Computed values

| Crystal | Space group | Functional | Result | experimental value |
|---|---|---|---|---|
| Sm$_{3}$GaO$_{6}$ | No. 36 | r2SCAN | lattice thermal conductivity along a at 300 K by the Boltzmann equation in r2SCAN 4.90 W/(m K); lattice thermal conductivity along b at 300 K by the Boltzmann equation in r2SCAN 4.21 W/(m K); lattice thermal conductivity along c at 300 K by the Boltzmann equation in r2SCAN 6.23 W/(m K); free path beyond which half of the heat is carried at 300 K by the Boltzmann equation in r2SCAN 66.4 nm; mean lattice thermal conductivity with one isotope of each element at 300 K by the Boltzmann equation in r2SCAN 5.16 W/(m K); share of the heat-carrying phonons' scattering that is by four-phonon collisions at 300 K by the Boltzmann equation in r2SCAN 5.2 % | - |
| Al2Si2O7 | C2/c | r2SCAN+rVV10 | lattice thermal conductivity along a at 300 K by the Boltzmann equation in r2SCAN 20.13 W/(m K); lattice thermal conductivity along b at 300 K by the Boltzmann equation in r2SCAN 19.00 W/(m K); lattice thermal conductivity along c at 300 K by the Boltzmann equation in r2SCAN 22.75 W/(m K); free path beyond which half of the heat is carried at 300 K by the Boltzmann equation in r2SCAN 138.3 nm; mean lattice thermal conductivity with one isotope of each element at 300 K by the Boltzmann equation in r2SCAN 20.77 W/(m K); share of the heat-carrying phonons' scattering that is by four-phonon collisions at 300 K by the Boltzmann equation in r2SCAN 10.5 % | - |
| wurtzite GaN | P63mc | r2SCAN | lattice thermal conductivity along a at 300 K by the Boltzmann equation in r2SCAN 229.66 W/(m K); lattice thermal conductivity along b at 300 K by the Boltzmann equation in r2SCAN 229.66 W/(m K); lattice thermal conductivity along c at 300 K by the Boltzmann equation in r2SCAN 231.60 W/(m K); free path beyond which half of the heat is carried at 300 K by the Boltzmann equation in r2SCAN 356.8 nm; mean lattice thermal conductivity with one isotope of each element at 300 K by the Boltzmann equation in r2SCAN 314.85 W/(m K); share of the heat-carrying phonons' scattering that is by four-phonon collisions at 300 K by the Boltzmann equation in r2SCAN 5.7 % | thermal conductivity = 200 W/(m K) (single crystal, 1e+18 carriers per cm³, in the basal plane, 298 K, n-type, laser flash), thermal conductivity = 2 W/(cm K), or 200 W/(m K) (single crystal, 1e+18 carriers per cm³, along c, 298 K, n-type, laser flash) |
| Sr$_{3}$AsP | No. 14 | r2SCAN | lattice thermal conductivity along a at 300 K by the Boltzmann equation in r2SCAN 1.54 W/(m K); lattice thermal conductivity along b at 300 K by the Boltzmann equation in r2SCAN 1.15 W/(m K); lattice thermal conductivity along c at 300 K by the Boltzmann equation in r2SCAN 1.49 W/(m K); free path beyond which half of the heat is carried at 300 K by the Boltzmann equation in r2SCAN 23.0 nm; mean lattice thermal conductivity with one isotope of each element at 300 K by the Boltzmann equation in r2SCAN 1.39 W/(m K); share of the heat-carrying phonons' scattering that is by four-phonon collisions at 300 K by the Boltzmann equation in r2SCAN 7.3 % | - |
| CaCuAs | No. 194 | r2SCAN | lattice thermal conductivity along a at 300 K by the Boltzmann equation in r2SCAN 6.53 W/(m K); lattice thermal conductivity along b at 300 K by the Boltzmann equation in r2SCAN 6.53 W/(m K); lattice thermal conductivity along c at 300 K by the Boltzmann equation in r2SCAN 3.45 W/(m K); free path beyond which half of the heat is carried at 300 K by the Boltzmann equation in r2SCAN 24.3 nm; mean lattice thermal conductivity with one isotope of each element at 300 K by the Boltzmann equation in r2SCAN 5.58 W/(m K); share of the heat-carrying phonons' scattering that is by four-phonon collisions at 300 K by the Boltzmann equation in r2SCAN 8.5 % | - |
| SrZrN$_{2}$ | No. 166 | r2SCAN | lattice thermal conductivity along a at 300 K by the Boltzmann equation in r2SCAN 4.96 W/(m K); lattice thermal conductivity along b at 300 K by the Boltzmann equation in r2SCAN 4.96 W/(m K); lattice thermal conductivity along c at 300 K by the Boltzmann equation in r2SCAN 3.72 W/(m K); free path beyond which half of the heat is carried at 300 K by the Boltzmann equation in r2SCAN 5.1 nm; mean lattice thermal conductivity with one isotope of each element at 300 K by the Boltzmann equation in r2SCAN 4.56 W/(m K); share of the heat-carrying phonons' scattering that is by four-phonon collisions at 300 K by the Boltzmann equation in r2SCAN 24.0 % | - |
| MgZrN$_{2}$ | No. 141 | r2SCAN+rVV10 | lattice thermal conductivity along a at 300 K by the Boltzmann equation in r2SCAN 14.50 W/(m K); lattice thermal conductivity along b at 300 K by the Boltzmann equation in r2SCAN 14.50 W/(m K); lattice thermal conductivity along c at 300 K by the Boltzmann equation in r2SCAN 11.64 W/(m K); free path beyond which half of the heat is carried at 300 K by the Boltzmann equation in r2SCAN 122.1 nm; mean lattice thermal conductivity with one isotope of each element at 300 K by the Boltzmann equation in r2SCAN 13.85 W/(m K); share of the heat-carrying phonons' scattering that is by four-phonon collisions at 300 K by the Boltzmann equation in r2SCAN 8.6 % | - |
| BaAs$_{2}$ | No. 7 | r2SCAN+rVV10 | lattice thermal conductivity along a at 300 K by the Boltzmann equation in r2SCAN 0.66 W/(m K); lattice thermal conductivity along b at 300 K by the Boltzmann equation in r2SCAN 0.51 W/(m K); lattice thermal conductivity along c at 300 K by the Boltzmann equation in r2SCAN 0.74 W/(m K); free path beyond which half of the heat is carried at 300 K by the Boltzmann equation in r2SCAN 12.3 nm; mean lattice thermal conductivity with one isotope of each element at 300 K by the Boltzmann equation in r2SCAN 0.63 W/(m K); share of the heat-carrying phonons' scattering that is by four-phonon collisions at 300 K by the Boltzmann equation in r2SCAN 9.7 % | - |
| rh-In$_{2}$O$_{3}$ | - | r2SCAN | lattice thermal conductivity along a at 300 K by the Boltzmann equation in r2SCAN 16.04 W/(m K); lattice thermal conductivity along b at 300 K by the Boltzmann equation in r2SCAN 16.04 W/(m K); lattice thermal conductivity along c at 300 K by the Boltzmann equation in r2SCAN 16.08 W/(m K); free path beyond which half of the heat is carried at 300 K by the Boltzmann equation in r2SCAN 113.8 nm; mean lattice thermal conductivity with one isotope of each element at 300 K by the Boltzmann equation in r2SCAN 16.06 W/(m K); share of the heat-carrying phonons' scattering that is by four-phonon collisions at 300 K by the Boltzmann equation in r2SCAN 4.0 % | In2O3 (Ia-3): thermal conductivity = 10 W/(m K) (300 K), thermal conductivity = 10 W/(m K) (ceramic, 298 K, approximate value) |
| spinel CdAl2S4 | Fd-3m | r2SCAN | lattice thermal conductivity along a at 300 K by the Boltzmann equation in r2SCAN 7.29 W/(m K); lattice thermal conductivity along b at 300 K by the Boltzmann equation in r2SCAN 7.29 W/(m K); lattice thermal conductivity along c at 300 K by the Boltzmann equation in r2SCAN 7.29 W/(m K); free path beyond which half of the heat is carried at 300 K by the Boltzmann equation in r2SCAN 76.0 nm; mean lattice thermal conductivity with one isotope of each element at 300 K by the Boltzmann equation in r2SCAN 7.37 W/(m K); share of the heat-carrying phonons' scattering that is by four-phonon collisions at 300 K by the Boltzmann equation in r2SCAN 5.0 % | - |
| Cd4TeSeS2 | I-42m | r2SCAN | lattice thermal conductivity along a at 300 K by the Boltzmann equation in r2SCAN 5.36 W/(m K); lattice thermal conductivity along b at 300 K by the Boltzmann equation in r2SCAN 5.36 W/(m K); lattice thermal conductivity along c at 300 K by the Boltzmann equation in r2SCAN 4.95 W/(m K); free path beyond which half of the heat is carried at 300 K by the Boltzmann equation in r2SCAN 200.8 nm; mean lattice thermal conductivity with one isotope of each element at 300 K by the Boltzmann equation in r2SCAN 5.30 W/(m K); share of the heat-carrying phonons' scattering that is by four-phonon collisions in r2SCAN at 300 K 24.7 % | - |
| CaB$_{2}$O$_{4}$ | No. 60 | r2SCAN | lattice thermal conductivity along a at 300 K by the Boltzmann equation in r2SCAN 2.58 W/(m K); lattice thermal conductivity along b at 300 K by the Boltzmann equation in r2SCAN 8.45 W/(m K); lattice thermal conductivity along c at 300 K by the Boltzmann equation in r2SCAN 2.23 W/(m K); free path beyond which half of the heat is carried at 300 K by the Boltzmann equation in r2SCAN 5.0 nm; mean lattice thermal conductivity with one isotope of each element at 300 K by the Boltzmann equation in r2SCAN 4.71 W/(m K); share of the heat-carrying phonons' scattering that is by four-phonon collisions at 300 K by the Boltzmann equation in r2SCAN 18.6 % | - |